Relaxed structures from a DFT study of Sn on Se's site in Ge4SeS3 (P-1)

They can include metastable forms and reference structures, such as a clean host or a free molecule. Learned potentials proposed many of the starting structures, and made any amorphous part.

A periodic cell (Ge32S24Se7Sn, charge -2), relaxed in r2SCAN+rVV10:
64
Lattice="2.3529 -11.3034 -0.0003 -11.5463 -0.0593 -0.0006 -3.515 2.8268 -10.6645" pbc="T T T"
Ge -8.054 -1.77 -9.46
Ge -6.816 -7.469 -9.387
Ge -1.076 -7.419 -9.443
Ge -10.26 -4.633 -9.386
Ge -4.51 -4.604 -9.402
Ge -2.227 -1.774 -9.413
Ge -5.754 1.034 -9.409
Ge -11.51 1.024 -9.338
S -3.476 -7.843 -9.189
S -12.65 -5.037 -9.179
S -9.191 -7.862 -9.05
S -6.882 -5.036 -9.062
S -10.406 -2.208 -9.085
S -4.595 -2.202 -9.054
S -8.151 0.649 -9.086
S -13.893 0.568 -9.037
S -3.891 -5.083 -7.04
S -9.726 -4.991 -7.017
Se -7.521 -2.16 -6.963
S -10.983 0.625 -6.997
S -5.278 0.624 -7.033
Se -6.287 -7.801 -6.911
Se -1.711 -2.203 -6.933
Sn -0.56 -7.795 -6.841
Ge -3.715 -7.479 -6.826
Ge -1.522 -4.753 -6.819
Ge -9.501 -7.39 -6.664
Ge -7.39 -4.661 -6.704
Ge -10.795 -1.791 -6.703
Ge -5.043 -1.718 -6.696
Ge -2.894 0.87 -6.66
Ge -8.593 0.994 -6.7
Ge -1.707 -6.92 -4.518
Ge -9.958 -9.52 -3.985
Ge -4.125 -9.5 -3.959
Ge -7.696 -6.718 -3.981
Ge -11.131 -3.88 -3.923
Ge -5.278 -3.883 -3.947
Ge -8.906 -1.084 -3.927
Ge -3.125 -1.115 -3.949
S -1.747 -9.258 -3.689
S -7.583 -9.133 -3.657
Se -10.887 -6.383 -3.733
Se -5.174 -6.379 -3.693
Se -12.162 -0.743 -3.705
Se -6.397 -0.729 -3.716
S -8.747 -3.475 -3.649
S -2.936 -3.513 -3.611
S -4.602 -9.165 -1.592
S 1.119 -9.108 -1.625
S -8.108 -6.295 -1.578
S -5.812 -3.509 -1.575
S -0.007 -3.508 -1.557
S -3.51 -0.654 -1.55
S -9.296 -0.638 -1.553
S -2.289 -6.317 -1.532
Ge -7.021 -9.518 -1.293
Ge -1.27 -9.502 -1.326
Ge -8.208 -3.898 -1.291
Ge -4.59 -6.734 -1.207
Ge 1.045 -6.685 -1.237
Ge -2.399 -3.982 -1.244
Ge -5.866 -1.091 -1.218
Ge -0.112 -1.044 -1.182

A periodic cell (Ge32S24Se7Sn, charge +2, atomic moments summing to 1.2 μB), relaxed in r2SCAN+rVV10 with forces of up to 0.11 eV/Å left:
64
Lattice="2.3529 -11.3034 -0.0003 -11.5463 -0.0593 -0.0006 -3.515 2.8268 -10.6645" pbc="T T T"
Ge -1.354 -7.344 -10.168
Ge -6.847 -7.406 -9.449
Ge -4.499 -4.567 -9.403
Ge -8.037 -1.82 -9.409
Ge -2.265 -1.784 -9.427
Ge -11.436 0.995 -9.373
Ge -5.726 0.992 -9.402
Ge -10.194 -4.738 -9.292
S -3.51 -7.877 -9.166
S -13.856 0.6 -9.167
S -6.857 -4.989 -9.068
S -10.401 -2.311 -9.054
S -4.64 -2.166 -9.09
S -8.098 0.609 -9.082
S -9.243 -7.882 -9.045
S -12.535 -5.303 -8.843
S -4.005 -4.989 -6.998
S -10.914 0.58 -7.016
S -5.134 0.656 -7.03
Se -6.359 -7.799 -6.947
S -9.577 -5.083 -6.933
Se -7.489 -2.146 -6.92
Se -1.773 -2.004 -6.918
Ge -2.829 1.121 -6.902
Ge -3.788 -7.382 -6.792
Sn -0.631 -7.314 -6.784
Ge -9.386 -7.434 -6.685
Ge -7.235 -4.639 -6.674
Ge -10.772 -1.814 -6.701
Ge -4.995 -1.74 -6.71
Ge -8.548 0.97 -6.709
Ge -1.752 -4.496 -6.489
Ge -4.153 -9.53 -3.978
Ge -11.063 -3.927 -3.988
Ge -5.349 -3.87 -3.986
Ge -8.834 -1.18 -4.001
Ge -3.101 -1.07 -3.99
Ge -9.863 -9.599 -3.946
Ge -7.712 -6.816 -3.923
Ge -2.022 -6.701 -3.816
Se -12.116 -0.791 -3.754
S -7.522 -9.219 -3.653
S -1.776 -9.109 -3.667
Se -11.028 -6.463 -3.726
Se -5.203 -6.398 -3.733
S -8.696 -3.582 -3.658
S -2.958 -3.487 -3.696
Se -6.341 -0.743 -3.739
S -4.622 -9.198 -1.589
S -8.1 -6.376 -1.566
S -5.783 -3.548 -1.605
S -0.011 -3.525 -1.6
S -9.225 -0.75 -1.612
S -3.491 -0.658 -1.615
S 1.116 -9.14 -1.51
S -2.349 -6.288 -1.48
Ge -6.976 -9.645 -1.321
Ge -1.348 -9.576 -1.302
Ge -8.167 -3.935 -1.295
Ge -2.426 -3.852 -1.306
Ge -11.575 -1.194 -1.308
Ge -4.741 -6.763 -1.217
Ge -10.461 -6.724 -1.218
Ge -5.862 -1.133 -1.246

A periodic cell (Ge32S24Se7Sn, charge -1, atomic moments summing to 0.6 μB), relaxed in r2SCAN+rVV10:
64
Lattice="2.3529 -11.3034 -0.0003 -11.5463 -0.0593 -0.0006 -3.515 2.8268 -10.6645" pbc="T T T"
Ge -1.096 -7.393 -9.53
Ge -6.852 -7.461 -9.386
Ge -10.256 -4.616 -9.398
Ge -4.498 -4.617 -9.383
Ge -8.043 -1.774 -9.445
Ge -2.219 -1.743 -9.386
Ge -5.739 1.016 -9.41
Ge -11.525 1.053 -9.307
S -3.478 -7.851 -9.226
S -12.665 -5.017 -9.229
S -6.882 -5.029 -9.07
S -10.405 -2.199 -9.088
S -4.596 -2.21 -9.071
S -8.13 0.642 -9.092
S -9.222 -7.843 -8.986
S -13.898 0.593 -8.979
S -3.881 -5.092 -7.039
S -9.746 -4.956 -7.013
Se -7.527 -2.148 -6.951
S -10.96 0.623 -6.984
S -5.289 0.624 -7.029
Se -6.279 -7.796 -6.921
Sn -0.632 -7.732 -6.896
Ge -3.688 -7.483 -6.869
Ge -1.507 -4.777 -6.87
Se -1.718 -2.197 -6.915
Ge -7.403 -4.649 -6.712
Ge -10.789 -1.79 -6.7
Ge -5.051 -1.725 -6.711
Ge -8.575 0.995 -6.705
Ge -9.569 -7.33 -6.588
Ge -2.935 0.929 -6.597
Ge -9.943 -9.536 -4.013
Ge -4.152 -9.527 -3.978
Ge -1.873 -6.781 -4.011
Ge -7.687 -6.743 -3.979
Ge -5.259 -3.894 -3.959
Ge -3.092 -1.13 -3.991
Ge -11.103 -3.871 -3.943
Ge -8.886 -1.103 -3.947
S -1.769 -9.185 -3.661
S -7.577 -9.148 -3.66
Se -10.92 -6.399 -3.727
Se -5.141 -6.406 -3.739
S -8.728 -3.496 -3.654
Se -12.138 -0.76 -3.74
Se -6.373 -0.743 -3.732
S -2.899 -3.542 -3.637
S -4.624 -9.183 -1.608
S 1.124 -9.124 -1.645
S -2.262 -6.357 -1.585
S -8.071 -6.324 -1.575
S -5.793 -3.531 -1.598
S -0.003 -3.49 -1.571
S -9.288 -0.655 -1.569
S -3.485 -0.689 -1.587
Ge -1.245 -9.564 -1.298
Ge -7.042 -9.549 -1.293
Ge -4.64 -6.771 -1.253
Ge -8.188 -3.917 -1.289
Ge -2.379 -3.943 -1.281
Ge -10.454 -6.773 -1.225
Ge -11.656 -1.092 -1.219
Ge -5.851 -1.114 -1.233

A periodic cell (Ge32S24Se7Sn, charge +1, atomic moments summing to 0.6 μB), relaxed in r2SCAN+rVV10 with forces of up to 0.11 eV/Å left:
64
Lattice="2.3529 -11.3034 -0.0003 -11.5463 -0.0593 -0.0006 -3.515 2.8268 -10.6645" pbc="T T T"
Ge -1.349 -7.45 -10.092
Ge -6.862 -7.428 -9.376
Ge -4.495 -4.59 -9.387
Ge -8.053 -1.815 -9.413
Ge -2.247 -1.811 -9.411
Ge -11.447 1.038 -9.351
Ge -5.766 0.976 -9.437
Ge -10.173 -4.726 -9.266
S -3.552 -7.894 -9.222
S -13.866 0.573 -9.194
S -10.41 -2.287 -9.06
S -4.63 -2.188 -9.09
S -8.134 0.612 -9.094
S -9.259 -7.857 -8.98
S -6.861 -5.007 -9.047
S -12.516 -5.304 -8.866
S -5.204 0.643 -7.069
Sn -0.616 -7.394 -7.002
S -3.962 -5.032 -7.009
S -10.941 0.599 -6.999
Ge -2.897 1.131 -6.953
Se -6.292 -7.8 -6.916
S -9.595 -5.01 -6.912
Se -7.511 -2.138 -6.92
Se -1.787 -2.016 -6.907
Ge -3.688 -7.435 -6.839
Ge -7.254 -4.635 -6.658
Ge -10.794 -1.798 -6.707
Ge -5.02 -1.736 -6.718
Ge -8.562 0.98 -6.714
Ge -9.491 -7.371 -6.585
Ge -1.69 -4.56 -6.536
Ge -9.869 -9.579 -3.975
Ge -4.158 -9.531 -3.988
Ge -11.033 -3.935 -3.994
Ge -5.316 -3.885 -3.963
Ge -8.833 -1.182 -3.999
Ge -3.103 -1.078 -3.996
Ge -7.684 -6.78 -3.91
Ge -1.968 -6.701 -3.862
S -1.777 -9.113 -3.694
Se -10.968 -6.458 -3.703
Se -5.161 -6.406 -3.716
S -2.933 -3.485 -3.679
Se -12.119 -0.789 -3.748
Se -6.341 -0.749 -3.748
S -7.526 -9.201 -3.64
S -8.674 -3.576 -3.645
S -4.609 -9.2 -1.6
S -5.776 -3.544 -1.586
S -0.005 -3.519 -1.604
S -9.237 -0.741 -1.614
S -3.497 -0.66 -1.617
S 1.125 -9.144 -1.541
S -8.075 -6.387 -1.524
S -2.306 -6.314 -1.502
Ge -6.976 -9.629 -1.313
Ge -1.326 -9.566 -1.327
Ge -8.155 -3.955 -1.269
Ge -2.412 -3.885 -1.303
Ge -11.584 -1.192 -1.309
Ge -4.701 -6.768 -1.216
Ge -10.454 -6.747 -1.208
Ge -5.866 -1.126 -1.24

A periodic cell (Ge32S24Se7Sn, charge +1, atomic moments summing to 1.8 μB), relaxed in r2SCAN+rVV10:
64
Lattice="2.3529 -11.3034 -0.0003 -11.5463 -0.0593 -0.0006 -3.515 2.8268 -10.6645" pbc="T T T"
Ge -6.84 -7.423 -9.463
Ge -1.112 -7.372 -9.494
Ge -10.251 -4.63 -9.402
Ge -4.516 -4.606 -9.419
Ge -7.996 -1.791 -9.434
Ge -2.226 -1.78 -9.44
Ge -11.436 0.989 -9.354
Ge -5.675 1.005 -9.385
S -12.685 -5.02 -9.174
S -9.215 -7.881 -9.062
S -3.459 -7.862 -9.132
S -6.892 -5.008 -9.092
S -10.37 -2.232 -9.079
S -4.6 -2.199 -9.089
S -13.833 0.581 -9.061
S -8.057 0.626 -9.073
Se -6.355 -7.791 -6.952
S -9.683 -5.042 -7.011
S -3.949 -5.042 -7.033
S -10.914 0.595 -7
S -5.139 0.579 -7
Se -7.499 -2.151 -6.936
Se -1.733 -2.139 -6.925
Ge -3.823 -7.423 -6.768
Ge -1.595 -4.693 -6.821
Sn -0.662 -7.671 -6.702
Ge -9.487 -7.379 -6.734
Ge -7.327 -4.653 -6.717
Ge -10.763 -1.808 -6.7
Ge -5.004 -1.816 -6.712
Ge -2.814 0.893 -6.741
Ge -8.546 0.983 -6.703
Ge -4.156 -9.53 -3.957
Ge -7.711 -6.796 -3.972
Ge -11.103 -3.886 -3.957
Ge -5.312 -3.871 -3.976
Ge -8.858 -1.135 -3.967
Ge -3.079 -1.092 -3.978
Ge -9.924 -9.55 -3.945
Ge -1.964 -6.727 -3.902
Se -5.197 -6.403 -3.763
Se -10.993 -6.421 -3.73
S -8.725 -3.535 -3.671
S -2.941 -3.497 -3.673
Se -12.119 -0.772 -3.738
Se -6.348 -0.746 -3.733
S -7.551 -9.184 -3.646
S -1.787 -9.131 -3.635
S -4.649 -9.179 -1.586
S 1.14 -9.14 -1.584
S -8.096 -6.346 -1.616
S -5.791 -3.534 -1.606
S -0.021 -3.49 -1.584
S -9.25 -0.708 -1.593
S -3.472 -0.672 -1.605
S -2.34 -6.304 -1.532
Ge -7.031 -9.605 -1.298
Ge -1.24 -9.567 -1.291
Ge -4.723 -6.753 -1.253
Ge -8.186 -3.922 -1.321
Ge -2.426 -3.876 -1.304
Ge -11.623 -1.126 -1.251
Ge -10.465 -6.776 -1.243
Ge -5.844 -1.119 -1.247

A periodic cell (Ge32S24Se7Sn, charge +3, atomic moments summing to 0.6 μB), relaxed in r2SCAN+rVV10 with forces of up to 0.13 eV/Å left:
64
Lattice="2.3529 -11.3034 -0.0003 -11.5463 -0.0593 -0.0006 -3.515 2.8268 -10.6645" pbc="T T T"
Ge -1.273 -7.262 -10.033
Ge -6.893 -7.353 -9.496
Ge -10.305 -4.63 -9.367
Ge -4.629 -4.557 -9.408
Ge -8.062 -1.751 -9.445
Ge -2.295 -1.793 -9.428
Ge -11.385 0.977 -9.357
Ge -5.647 1.018 -9.389
S -12.741 -5.019 -9.159
S -13.822 0.586 -9.157
S -9.28 -7.885 -9.072
S -3.43 -7.85 -9.149
S -7 -4.954 -9.082
S -10.445 -2.214 -9.091
S -4.679 -2.152 -9.095
S -8.044 0.67 -9.098
S -4.057 -4.987 -7.055
Se -6.278 -7.758 -6.975
S -9.787 -5.05 -6.983
S -10.886 0.608 -7
S -5.086 0.61 -7
Se -7.589 -2.087 -6.941
Se -1.815 -2.1 -6.901
Ge -9.097 -7.298 -6.778
Ge -3.725 -7.348 -6.793
Ge -1.703 -4.739 -6.801
Ge -2.751 0.547 -6.843
Ge -7.416 -4.588 -6.691
Ge -10.782 -1.798 -6.728
Ge -5.087 -1.807 -6.704
Ge -8.494 1.008 -6.746
Sn -11.341 -8.358 -5.663
Ge -4.192 -9.509 -4.015
Ge -11.077 -3.864 -4.032
Ge -5.386 -3.832 -3.974
Ge -8.834 -1.142 -4.022
Ge -7.795 -6.719 -3.902
Ge -3.175 -1.05 -3.947
Ge -2.163 -6.545 -3.798
Se -12.14 -0.782 -3.753
Se -6.334 -0.719 -3.766
Ge -9.792 -9.677 -3.749
S -7.566 -9.166 -3.657
Se -5.282 -6.373 -3.746
S -8.711 -3.547 -3.684
S -2.997 -3.438 -3.67
S -1.833 -8.991 -3.632
Se -11.138 -6.391 -3.618
S -4.64 -9.148 -1.617
S -5.827 -3.497 -1.595
S -0.043 -3.492 -1.638
S -9.216 -0.734 -1.623
S -3.512 -0.622 -1.593
S 1.116 -9.132 -1.507
S -8.135 -6.316 -1.545
S -2.463 -6.213 -1.474
Ge -6.958 -9.643 -1.283
Ge -1.362 -9.55 -1.262
Ge -8.215 -3.873 -1.304
Ge -2.486 -3.781 -1.293
Ge -11.564 -1.189 -1.257
Ge -5.897 -1.086 -1.257
Ge -4.84 -6.702 -1.221
Ge 1.092 -6.656 -1.062

A periodic cell (Ge32S24Se7Sn, charge +4), relaxed in r2SCAN+rVV10:
64
Lattice="2.3529 -11.3034 -0.0003 -11.5463 -0.0593 -0.0006 -3.515 2.8268 -10.6645" pbc="T T T"
Ge -12.827 -7.27 -10.177
Ge -7.02 -7.343 -9.838
Ge -5.578 0.992 -9.462
Ge -4.569 -4.57 -9.425
Ge -13.756 -1.853 -9.446
Ge -8.009 -1.742 -9.367
Ge -11.319 0.964 -9.405
Ge -10.341 -4.66 -9.297
S -7 -4.923 -9.192
S -13.729 0.601 -9.168
S -9.289 -7.925 -9.097
S -4.6 -2.156 -9.065
S -7.976 0.66 -9.106
S -3.304 -7.906 -9.041
S -12.746 -4.956 -9.043
S -10.37 -2.24 -9.031
Se -6.518 -7.744 -7.111
S -9.738 -5.156 -6.958
S -10.789 0.585 -7.015
S -4.904 0.639 -7.037
S -4.143 -4.815 -6.928
Se -7.49 -2.1 -6.9
Se -1.731 -1.991 -6.866
Sn -2.006 -8.041 -6.772
Ge -2.477 0.682 -6.845
Ge -9.254 -7.505 -6.716
Ge -7.428 -4.612 -6.703
Ge -1.722 -4.607 -6.694
Ge -4.968 -1.906 -6.654
Ge -10.692 -1.8 -6.664
Ge -8.443 1.026 -6.735
Ge -4.479 -6.944 -5.988
Ge -9.817 -9.563 -3.985
Ge -7.754 -6.766 -3.961
Ge -11.046 -3.861 -3.971
Ge -5.275 -3.745 -3.969
Ge -8.81 -1.098 -3.987
Ge -3.019 -1.07 -3.938
Ge -4.114 -9.488 -3.845
Se -6.296 -0.674 -3.757
S -7.474 -9.157 -3.681
Ge -1.921 -6.654 -3.724
Se -10.96 -6.413 -3.718
Se -5.195 -6.323 -3.712
S -8.664 -3.503 -3.685
Se -12.047 -0.755 -3.742
S -1.745 -9.076 -3.644
S -2.892 -3.469 -3.645
S -8.033 -6.305 -1.626
S -5.747 -3.523 -1.607
S 0.034 -3.455 -1.578
S -9.174 -0.686 -1.61
S -3.417 -0.648 -1.574
S -4.564 -9.179 -1.458
S 1.162 -9.1 -1.528
S -2.205 -6.25 -1.404
Ge -6.973 -9.58 -1.324
Ge -1.248 -9.573 -1.306
Ge -8.151 -3.873 -1.337
Ge -2.369 -3.792 -1.268
Ge -11.517 -1.125 -1.303
Ge -5.793 -1.119 -1.281
Ge -10.402 -6.664 -1.244
Ge -4.474 -6.779 -0.702

A periodic cell (Ge32S24Se7Sn, charge +4), relaxed in r2SCAN+rVV10 with forces of up to 0.11 eV/Å left:
64
Lattice="2.3529 -11.3034 -0.0003 -11.5463 -0.0593 -0.0006 -3.515 2.8268 -10.6645" pbc="T T T"
Ge -1.306 -7.27 -10.257
Ge -6.982 -7.371 -9.676
Ge -13.836 -1.767 -9.715
Ge -10.219 -4.704 -9.425
Ge -4.596 -4.656 -9.423
Ge -8.025 -1.722 -9.391
Ge -11.392 0.936 -9.425
Ge -5.54 1.117 -9.255
S -4.671 -2.178 -9.207
S -13.806 0.616 -9.153
S -9.32 -7.95 -9.11
S -12.611 -5.131 -9.137
S -6.993 -4.964 -9.114
S -10.385 -2.285 -9.105
S -7.983 0.691 -9.058
S -3.144 -7.836 -8.803
Se -6.537 -7.787 -7.059
Sn -0.834 -6.443 -6.973
S -9.769 -5.239 -7.009
Se -1.832 -1.931 -7.022
S -10.857 0.514 -7.041
S -4.276 -4.836 -6.896
Se -7.554 -2.128 -6.924
S -4.986 0.607 -6.939
Ge -2.61 0.718 -6.768
Ge -9.227 -7.588 -6.742
Ge -7.349 -4.635 -6.701
Ge -10.761 -1.87 -6.735
Ge -5.061 -1.762 -6.721
Ge -8.513 0.978 -6.719
Ge -4.216 -7.167 -6.173
Ge -2.228 -4.147 -5.951
Ge -9.823 -9.657 -4.039
Ge -4.112 -9.55 -3.951
Ge -7.733 -6.859 -3.955
Ge -5.44 -3.858 -4.034
Ge -8.863 -1.16 -3.998
Ge -3.07 -1.054 -4.007
Ge -11.069 -3.949 -3.877
Ge -1.94 -6.779 -3.75
Se -10.976 -6.485 -3.753
S -2.984 -3.516 -3.809
Se -12.088 -0.856 -3.776
Se -6.342 -0.745 -3.787
S -7.488 -9.257 -3.681
S -1.741 -9.158 -3.662
Se -5.211 -6.391 -3.736
S -8.708 -3.58 -3.689
S -5.746 -3.557 -1.658
S 1.12 -9.165 -1.59
S -8.077 -6.396 -1.618
S -9.218 -0.755 -1.622
S -3.446 -0.747 -1.648
S -4.581 -9.238 -1.549
S 0.107 -3.577 -1.467
S -2.27 -6.446 -1.415
Ge -6.982 -9.666 -1.336
Ge -1.29 -9.657 -1.318
Ge -10.443 -6.778 -1.282
Ge -8.136 -3.954 -1.343
Ge -11.577 -1.205 -1.289
Ge -5.83 -1.151 -1.308
Ge -4.663 -6.835 -1.134
Ge -2.191 -4.089 -0.691

A periodic cell (Ge32S24Se7Sn, charge +3, atomic moments summing to 0.6 μB), relaxed in r2SCAN+rVV10:
64
Lattice="2.3529 -11.3034 -0.0003 -11.5463 -0.0593 -0.0006 -3.515 2.8268 -10.6645" pbc="T T T"
Ge -12.83 -7.294 -10.229
Ge -7.031 -7.369 -9.717
Ge -4.584 -4.62 -9.367
Ge -2.219 -1.846 -9.419
Ge -8.025 -1.744 -9.383
Ge -11.4 0.94 -9.427
Ge -5.581 0.973 -9.374
Ge -10.34 -4.68 -9.335
S -9.352 -7.93 -9.153
S -7.024 -4.939 -9.186
S -13.791 0.545 -9.166
S -12.735 -5.039 -9.096
S -10.392 -2.261 -9.061
S -4.613 -2.204 -9.066
S -8.011 0.668 -9.093
S -3.22 -7.928 -8.968
Se -6.625 -7.746 -7.055
S -9.769 -5.166 -6.989
S -10.877 0.549 -7.045
S -4.984 0.639 -6.983
S -4.135 -4.893 -6.904
Se -7.503 -2.109 -6.915
Se -1.745 -2.113 -6.891
Sn -1.675 -7.958 -6.819
Ge -9.359 -7.531 -6.775
Ge -2.57 0.855 -6.842
Ge -1.726 -4.701 -6.717
Ge -7.447 -4.625 -6.727
Ge -4.976 -1.859 -6.672
Ge -10.749 -1.845 -6.698
Ge -8.542 1.025 -6.738
Ge -4.41 -7.08 -5.97
Ge -9.857 -9.592 -3.996
Ge -7.797 -6.775 -3.966
Ge -11.104 -3.881 -4.001
Ge -5.319 -3.78 -3.99
Ge -8.857 -1.114 -4.014
Ge -3.063 -1.095 -3.967
Ge -4.14 -9.509 -3.894
Ge -1.994 -6.661 -3.756
Se -12.09 -0.785 -3.763
Se -6.345 -0.698 -3.767
S -7.514 -9.177 -3.697
S -1.772 -9.084 -3.676
Se -11.026 -6.426 -3.743
Se -5.271 -6.33 -3.686
S -8.721 -3.522 -3.706
S -2.937 -3.494 -3.643
S 1.11 -9.118 -1.553
S -8.113 -6.311 -1.632
S -5.799 -3.519 -1.625
S -0.002 -3.493 -1.604
S -9.219 -0.704 -1.631
S -3.459 -0.656 -1.593
S -4.577 -9.208 -1.503
S -2.256 -6.283 -1.417
Ge -8.201 -3.876 -1.353
Ge -6.988 -9.597 -1.345
Ge -1.301 -9.585 -1.324
Ge -10.476 -6.678 -1.252
Ge -2.407 -3.826 -1.265
Ge -11.564 -1.161 -1.314
Ge -5.837 -1.118 -1.282
Ge -4.54 -6.819 -0.817

A periodic cell (Ge32S24Se7Sn, charge +2), relaxed in r2SCAN+rVV10:
64
Lattice="2.3529 -11.3034 -0.0003 -11.5463 -0.0593 -0.0006 -3.515 2.8268 -10.6645" pbc="T T T"
Ge -1.305 -7.201 -9.883
Ge -6.955 -7.385 -9.414
Ge -4.594 -4.581 -9.376
Ge -2.2 -1.89 -9.431
Ge -7.967 -1.785 -9.439
Ge -11.396 0.884 -9.437
Ge -5.654 1.068 -9.401
S -9.353 -8.019 -9.171
S -12.742 -4.963 -9.242
Ge -10.227 -4.721 -9.226
S -3.494 -7.803 -9.114
S -7.002 -4.963 -9.055
S -10.328 -2.311 -9.087
S -4.591 -2.183 -9.11
S -13.766 0.432 -9.143
S -8.047 0.644 -9.119
Sn -11.426 -7.974 -7.561
S -10.923 0.581 -7.069
S -5.048 0.729 -7.071
Se -6.43 -7.804 -6.963
S -4.037 -4.984 -7.036
Se -7.428 -2.08 -6.952
Ge -1.634 -4.785 -6.853
Se -1.67 -2.269 -6.94
Ge -2.628 0.833 -6.784
Ge -8.553 0.972 -6.763
Ge -3.919 -7.366 -6.747
S -9.68 -4.827 -6.745
Ge -7.273 -4.566 -6.658
Ge -10.727 -1.817 -6.715
Ge -4.926 -1.652 -6.744
Ge -9.805 -6.888 -5.644
Ge -4.177 -9.539 -4.024
Ge -2.144 -6.732 -3.982
Ge -5.403 -3.798 -3.994
Ge -11.177 -3.691 -3.969
Ge -8.852 -1.081 -4.027
Ge -3.13 -1.059 -4.026
Ge -9.902 -9.574 -3.925
Ge -7.702 -6.957 -3.901
Se -5.309 -6.375 -3.783
Se -12.134 -0.751 -3.778
Se -6.337 -0.736 -3.776
S -1.806 -9.099 -3.727
Se -11.162 -6.265 -3.673
S -8.778 -3.482 -3.685
S -3.02 -3.482 -3.699
S -7.561 -9.236 -3.58
S -8.176 -6.32 -1.693
S -4.584 -9.209 -1.6
S -2.433 -6.287 -1.614
S -5.847 -3.525 -1.627
S -0.089 -3.481 -1.602
S -9.231 -0.759 -1.618
S -3.49 -0.628 -1.63
S 1.087 -9.103 -1.55
Ge -1.358 -9.537 -1.333
Ge -8.243 -3.858 -1.339
Ge -2.519 -3.834 -1.337
Ge -11.621 -1.134 -1.276
Ge -5.858 -1.099 -1.268
Ge -4.77 -6.792 -1.232
Ge -6.89 -9.723 -1.103
Ge 1.074 -6.691 -1.104

A periodic cell (Ge32S24Se7Sn, charge +2), relaxed in r2SCAN+rVV10:
64
Lattice="2.3529 -11.3034 -0.0003 -11.5463 -0.0593 -0.0006 -3.515 2.8268 -10.6645" pbc="T T T"
Ge -12.762 -7.359 -10.403
Ge -11.377 0.936 -9.478
Ge -6.814 -7.443 -9.449
Ge -10.228 -4.708 -9.37
Ge -4.561 -4.621 -9.415
Ge -8.028 -1.785 -9.417
Ge -2.231 -1.804 -9.411
Ge -5.552 0.935 -9.326
S -9.195 -7.932 -9.228
S -13.798 0.586 -9.248
S -6.917 -5.014 -9.106
S -10.424 -2.293 -9.104
S -4.621 -2.224 -9.114
S -7.983 0.657 -9.092
S -12.58 -5.246 -8.98
S -3.036 -7.965 -8.822
Sn -0.913 -7.418 -7.161
S -10.854 0.543 -7.102
S -9.687 -5.163 -7.031
S -4.053 -4.973 -6.955
S -5.011 0.512 -6.991
Se -6.543 -7.793 -6.92
Ge -9.549 -7.556 -6.903
Se -7.531 -2.17 -6.938
Se -1.843 -1.874 -6.863
Ge -2.634 0.804 -6.898
Ge -10.805 -1.825 -6.751
Ge -7.352 -4.686 -6.707
Ge -5.001 -1.868 -6.718
Ge -8.528 0.981 -6.747
Ge -1.754 -4.658 -6.608
Ge -4.007 -7.282 -6.459
Ge -9.83 -9.6 -4.032
Ge -4.119 -9.549 -3.979
Ge -7.712 -6.799 -3.966
Ge -11.062 -3.919 -4.011
Ge -5.312 -3.857 -3.978
Ge -8.811 -1.175 -4.04
Ge -3.078 -1.09 -3.937
Ge -1.969 -6.704 -3.826
Se -10.984 -6.456 -3.772
Se -5.193 -6.395 -3.751
Se -12.088 -0.789 -3.776
S -7.499 -9.22 -3.7
S -1.747 -9.122 -3.687
S -8.69 -3.574 -3.689
Se -6.313 -0.753 -3.748
S -2.932 -3.488 -3.642
S -9.202 -0.742 -1.656
S -4.55 -9.21 -1.593
S 1.106 -9.101 -1.59
S -8.089 -6.381 -1.6
S -5.772 -3.554 -1.605
S 0.008 -3.539 -1.62
S -3.448 -0.662 -1.568
S -2.304 -6.314 -1.47
Ge -6.923 -9.642 -1.382
Ge -1.346 -9.582 -1.33
Ge -10.456 -6.676 -1.267
Ge -8.157 -3.941 -1.325
Ge -2.401 -3.873 -1.272
Ge -11.544 -1.215 -1.338
Ge -4.685 -6.785 -1.216
Ge -5.831 -1.143 -1.249

A periodic cell (Ge32S24Se7Sn, charge +2, atomic moments summing to 1.3 μB), relaxed in r2SCAN+rVV10 with forces of up to 0.15 eV/Å left:
64
Lattice="2.3529 -11.3034 -0.0003 -11.5463 -0.0593 -0.0006 -3.515 2.8268 -10.6645" pbc="T T T"
Ge -1.35 -7.27 -9.88
Ge -7.007 -7.399 -9.401
Ge -4.61 -4.597 -9.389
Ge -2.208 -1.901 -9.435
Ge -7.985 -1.792 -9.44
Ge -11.414 0.94 -9.429
Ge -5.679 1.046 -9.415
Ge -10.276 -4.681 -9.302
S -12.766 -4.983 -9.21
S -13.79 0.439 -9.172
S -9.415 -7.984 -9.099
S -3.552 -7.833 -9.128
S -7.01 -4.982 -9.065
S -10.361 -2.269 -9.095
S -4.605 -2.189 -9.111
S -8.047 0.627 -9.106
Sn -11.512 -7.904 -7.491
S -10.92 0.588 -7.057
S -5.062 0.657 -7.055
S -4.069 -4.99 -7.033
Se -6.432 -7.788 -6.942
Se -1.725 -2.208 -6.92
Se -7.477 -2.105 -6.945
Ge -2.706 0.819 -6.851
S -9.747 -4.897 -6.83
Ge -1.681 -4.754 -6.818
Ge -3.92 -7.382 -6.741
Ge -7.357 -4.604 -6.67
Ge -10.742 -1.813 -6.722
Ge -4.977 -1.748 -6.743
Ge -8.56 0.982 -6.747
Ge -9.757 -6.981 -5.651
Ge -4.183 -9.525 -4.001
Ge -11.106 -3.763 -3.994
Ge -5.339 -3.835 -3.998
Ge -8.84 -1.129 -4.033
Ge -3.133 -1.029 -4.015
Ge -9.869 -9.528 -3.93
Ge -7.62 -6.849 -3.868
Ge -2.101 -6.68 -3.936
Se -5.144 -6.395 -3.77
Se -12.144 -0.718 -3.787
Se -6.34 -0.738 -3.781
S -1.816 -9.068 -3.725
Se -11.093 -6.298 -3.656
S -8.724 -3.53 -3.682
S -2.975 -3.437 -3.703
S -7.526 -9.202 -3.603
S -4.602 -9.197 -1.593
S 1.094 -9.104 -1.571
S -8.082 -6.351 -1.578
S -2.359 -6.26 -1.575
S -5.807 -3.528 -1.629
S -0.062 -3.447 -1.631
S -9.252 -0.748 -1.643
S -3.503 -0.608 -1.646
Ge -1.35 -9.511 -1.353
Ge -8.189 -3.891 -1.323
Ge -2.474 -3.814 -1.335
Ge -11.626 -1.116 -1.306
Ge -5.871 -1.104 -1.281
Ge -6.946 -9.679 -1.214
Ge -4.717 -6.765 -1.222
Ge -10.404 -6.768 -1.09
